First-principles data

[HSE06 on r2SCAN+rVV10 geometries] Pca2_1 Hf₀.₅Zr₀.₅O₂ (010) slab in vacuum (6 cation layers), polar axis c, Hf and Zr in alternate planes, with 1 NH3 taken up on each face per 27 Å² cell (remark: not checked against measurements; the bare film is only metastable): average adsorption energy E_ads per NH₃ molecule, referenced to the clean slab (negative if favourable) = -1.369 eV
[r2SCAN+rVV10] freestanding (0001)-oriented α-Al₂O₃ (corundum structure, R3̄c) film 7 cation layers thick, indexed on a 4.8 × 4.8 × 13.0 Å cell, 2×2 cell, bare, doped with 1 Ga for Al per 78 Å² cell, dopants in the middle layers (remark: not checked against measurements): mean effective co-ordination number of gallium = 5.7, mean Ga bond distance = 1.953 Å, average Bader effective charge of Ga = 1.98 e, average bond vector change in regions remote from the dopants = 0.00 Å
[RPBE//rev-vdW-DF2] Ir(C2H4)2(acac) adsorbed on Ir(111) precovered with 7.4 Si per nm², 1.61 nm² cell, acac: acetylacetonate (remark: the same calculation in rev-vdW-DF2 missed its lab check on clean surfaces): adsorption energy ΔE_ads (exothermic negative) = -1.16 eV
[PBEsol on HSE06 geometries] rutile TiO₂ (space group #136), substitutional Pt impurity at the Ti site, charge +2, spin 1, about C1 symmetry, nucleus: O with 3 Ti at 1.92 to 1.99 Å, 2.77 Å from the atom with the most spin, mean of 2 alike (remark: the sign means little, as η is near 1): oxygen-17 quadrupole coupling constant (QCC) = 0.92 MHz
[ωB97M-V/SMD//B3LYP-D4] rupture of the Si–O bond of Si(NH₂)(OH)₂-OSiH₃ (a model cluster for silicon oxynitride) by a water molecule with the aid of H₃PO₄ in aqueous solution, 3 further explicit waters, etchant at 1 mol/L, an alternative to the lowest path found, associative path (remark: this method missed its lab check): activation free energy at 25 °C (largest rise from the reactants or any earlier minimum) = 62.2 kJ mol⁻¹
[r2SCAN with semicore states] non-crystalline In–Ga–Zn oxide with [In]:[Ga]:[Zn] = 3:2:1, O atom (bonded to 3 In at 2.08 to 2.21 Å), defect-free, quenched sample 4 (remark: such values missed their lab check; a learned potential made the glass): C_Q(¹⁷O) = 5.47 MHz
[LAK on r2SCAN geometries] non-crystalline In–Ga–Zn oxide with [In]:[Ga]:[Zn] = 2:1:2, Zn atom (bonded to 4 O; 3.70 Å from the defect) at an O vacancy holding two H (charge 0; as two H on metals; the missing O was bonded to 1 In, 1 Ga and 1 Zn; nearest metals Ga at 1.7 Å, Zn at 2.1 Å, In at 2.2 Å, Zn at 3.4 Å and Ga at 3.5 Å) (remark: such values missed their lab check; a learned potential made the glass): zinc-67 quadrupolar coupling C_Q = 20.5 MHz
[r2SCAN on HSE06 geometries] Ge, defect pair of a substitutional Al dopant and a substitutional S dopant, at the measured lattice, charge 0, spin 1/2, about C3v symmetry, nucleus: Ge with 4 Ge at 2.45 Å, 3.92 Å from the atom with the most spin, mean of 6 alike (remark: the cell is far too small for this state; sensitive to the k-mesh; rough, as it's sensitive to the k-mesh; the isotropic part lacks core polarization): isotropic ⁷³Ge hyperfine constant = -19.1 MHz, ⁷³Ge anisotropic hf coupling A_aniso (A∥ = A_iso + 2A_aniso) = -0.56 MHz
[LAK on r2SCAN geometries] non-crystalline In-Zn oxide of metal composition In:Zn = 1:3, Zn atom (bonded to 4 O; 2.75 Å from the defect) at interstitial H (charge -1; as a hydroxyl; nearest metals Zn at 2.3 Å, Zn at 2.4 Å, Zn at 2.4 Å, In at 2.7 Å and Zn at 2.8 Å) (remark: such values missed their lab check; a learned potential made the glass; it may ionize in a larger cell; metals trap two of the electrons, and in HSE06 such forms are almost never as stable as charge +1; includes a lasting rearrangement of the glass): zinc-67 quadrupolar coupling C_Q = -7.3 MHz
[transition-state theory on RPBE with r2SCAN+rVV10's prefactor] single Al adatom at a type-A step edge (square microfacet) of Os(0001) (remark: the same calculation in r2SCAN+rVV10 missed its lab check on barriers): single-path rate of terrace migration by hopping at 25 °C = 3.9e+09 s⁻¹, single-path rate of terrace migration by hopping at 100 °C = 1.6e+10 s⁻¹, single-path rate of terrace migration by hopping at 250 °C = 7.7e+10 s⁻¹, single-path rate of terrace migration by hopping at 400 °C = 1.9e+11 s⁻¹
[RPBE//r2SCAN+rVV10] NiF2(110), reaction Ni(HCOO)* + F* + HCOOH(g) → Ni(HCOO)2* + HF(g) at a top Ni atom (originally bonded to 5 F), 1.20 nm² cell (remark: not checked against measurements): reaction energy of the ligand's uptake = 0.25 eV
[LC-ωPBE-D3(BJ)/SMD//B3LYP-D4] H₃O⁺-assisted hydrolysis of Si(CH₃)(OH)₂–OSiH₃ (a cluster mimicking low-k organosilica) at the Si–O bond in water, 4 further explicit waters, etchant at 1 mol/L, associative path (remark: this method missed its lab check; the change with temperature is unreliable; probably too high, as the hydronium must stay beside the bond): log10 of the Eyring rate constant per bond (s⁻¹) at 80 °C and 1 M etchant = -1.1, log10 of the Eyring rate constant per bond (s⁻¹) at 160 °C and 1 M etchant = -0.4